Calculated properties

- InBP2 in P3m1: PBEsol lowest optical phonon at the zone centre (negative if imaginary) 71.06 cm⁻¹